Computed values

| Compound | Symmetry | System | Theory | Remark | Result |
|---|---|---|---|---|---|
| Mg<sub>2</sub>O<sub>8</sub>Te<sub>3</sub> | C2/c | - | DFT (r2SCAN) | - | D<sub>calc</sub> 4.92 g/cm3; signed distance to the hull of all other phases (positive above) -28 meV/atom; atomisation energy per atom 4.28 eV per atom |
| Hf3TiN2 | Amm2 | - | DFT (r2SCAN) | - | mean atomic volume 14.6 Å^3/atom |
| As<sub>3</sub>In<sub>5</sub>S<sub>3</sub> | Cm | (13-3) surface plane | DFT (r2SCAN) | may be polar | surface energy σ 0.57 J m-2 |
| Cs2PbO2 | P-1 | - | DFT (r2SCAN) | - | theoretical band gap 2.15 eV |